First-principles data

Zr6InC (space group R-3), (11-20) surface, 12.8 Å film; HSE06; density of states within about 0.2 eV of the Fermi level 0.732 states/eV per atom